Simulation summary

We ran PBEsol on NiAsO3 (space group R3m, no. 160) (remark: doubtful) and found that its density of states within about 0.4 eV of the Fermi level is 0.450 states/eV per atom. When delafossite copper gallium oxide(11-20) (5.9 Å thick film) is calculated with r2SCAN+D4, the electron affinity is 3.8 eV.